Crystal & Symmetry & System & Method & Remark & Result \\
\hline
all-amorphous SiO2-on-InGaZnO4 stack & - & Ga atom (bonded to 3 O at 1.79 to 1.85 Å and 1 F at 1.90 Å; bonded to the added F; 2.7 Å into the amorphous InGaZnO4 from the interface) at an O vacancy with added F (charge +1; 1.3 Å into the amorphous InGaZnO4 from the interface) in a stack & HSE06 & one small model of the interface; includes a wider rearrangement of the stack & ground-state Ga partial charge from intrinsic atomic orbitals 1.15 e \\
AsInPt5 & P4/mmm, No. 123 & r2SCAN-optimized geometry & PBEsol + Boltzmann transport with a constant mean free path & not checked against measurements & transverse orbital magnetoresistance ratio averaged over three axes for field times mean free path of 100 T nm 1.6 %; transverse orbital magnetoresistance ratio averaged over three axes for field times mean free path of 1000 T nm 47 %; orbital Δρ∥/ρ0 averaged over three axes at Bℓ = 100 T·nm 0.42 %; orbital Δρ∥/ρ0 averaged over three axes at Bℓ = 1000 T·nm 12 % \\
gaseous LuCl2 & - & name: lutetium dichloride & r2SCAN-D4//ωB97X-D3(BJ) & not checked against measurements & ionisation energy (vertical) 7.15 eV; adiabatic ionization energy 6.96 eV; VEA 1.38 eV; adiabatic electron affinity 1.46 eV; anion vertical electron detachment energy (VEDE) 1.66 eV \\
a-InGaZnO4 model prepared by cooling at 270 K/ps & - & In atom (bonded to 5 O; 3.02 Å from the defect) at an O vacancy (charge 0; the missing O was bonded to 2 In and 1 Ga; nearest metals Ga at 1.1 Å, In at 2.0 Å, In at 3.0 Å, Zn at 3.2 Å and In at 3.6 Å) & r2SCAN & such values missed their lab check, which had only other elements; a learned potential made the glass; includes a lasting rearrangement of the glass & C_Q(¹¹⁵In) 121 MHz; electric field gradient asymmetry parameter 0.50 \\
dissociative electron attachment to gas-phase TaF5(C2H4) producing TaF5⁻ and C2H4 & - & - & r2SCAN-D4//ωB97X-D3(BJ) & not checked against measurements & thermodynamic threshold (T = 0 K) -0.60 eV \\
gaseous TaCl2(NH2) & - & name: amidodichlorotantalum & ωB97M-V//ωB97X-D3(BJ) & a ground state's spin is unsure; spin-contaminated & energy change on structural relaxation of the cation after vertical ionization -0.56 eV; energy of the optimised anion relative to the vertically formed anion -0.09 eV \\
AlGeSc & Cmcm, No. 63 & r²SCAN geometry, a < c < b setting & r2SCAN + SOC & - & ballistic conductance per unit area across the (111) plane 0.421 ×10¹⁵ S/m² \\
palladium monosilicide & Pnma, No. 62 & Cl atom occupying a Si lattice site (ClSi) & r2SCAN & not checked against measurements & ΔEf relative to the most stable Cl site (Pd-rich limit set by E_f = 0 for a native defect) 0.00 eV; ΔEf relative to the most stable Cl site (Si-rich limit set by E_f = 0 for a native defect) 0.20 eV; formation energy above that of the most favorable Cl site, for chemical potentials at the middle of their allowed range 0.00 eV \\